r²SCAN gives an O vacancy with added NH near the interface of amorphous HfO2 on amorphous In2O3 (distance from interface 1 into the amorphous HfO2: 5.4 Å) (remark: one site in one model; the passivant doesn't stay bonded at the defect; a nearby site is lower; a lower state of another sort isn't counted; includes a wider rearrangement of the stack; the same calculation in HSE06 missed its lab check) a transition level above valence band of amorphous In2O3 (+4/+2) of 0.63 eV and a transition level above valence band of amorphous In2O3 (+2/0) of 0.64 eV.